formula; symmetry; case; functional; remark; result
trigonal Al₂LaSi₂; P3̄m1, #164; neutral aluminum on the silicon site (Al_{Si}), supercell of 45 atoms; r²SCAN; -; electronic density of states near the Fermi level (within about 0.4 eV) 0.318 states/eV per atom
monoclinic Co₄Ti₃ZrGe₄; Cm, #8; -; r²SCAN; -; "electronic density of states near the Fermi level (within about 0.4 eV) 0.776 states/eV per atom; energy relative to the composition-weighted average of TiCoGe and ZrCoGe in their P63mc forms 9.703 meV/atom"
Mg3Hf3Zr; P63/m; neutral Hf interstitial, 28-atom cell; PBEsol; -; electronic density of states near the Fermi level (within about 0.4 eV) 0.784 states/eV per atom
alpha-AlTi₃C₂; -; aluminum-site gold (Au_{Al}), with 25% gold; r²SCAN+SOC; -; electronic density of states near the Fermi level (within about 0.4 eV) 0.351 states/eV per atom
tetragonal Ag₄Au₅; I4/mmm, #139; gold-site copper (Cu_{Au}) (next to 4 Ag and 8 Au), substituted fraction x = 1/15; HSE06; -; electronic density of states near the Fermi level (within about 0.4 eV) 0.245 states/eV per atom
rhombohedral In₄AgCu₃Zr₃HfMg₄; R3m, #160; -; r²SCAN; doubtful; electronic density of states near the Fermi level (within about 0.4 eV) 0.462 states/eV per atom
tetragonal Pd₇ScSr₂P₃; I4̄m2, #119; neutral phosphorus vacancy (V_{P}) (4-fold site), supercell of 26 atoms; r²SCAN; -; electronic density of states near the Fermi level (within about 0.4 eV) 0.407 states/eV per atom
HfNb3CN2; C2; Si substituting for C, 1 in 5; r²SCAN; -; electronic density of states near the Fermi level (within about 0.4 eV) 0.396 states/eV per atom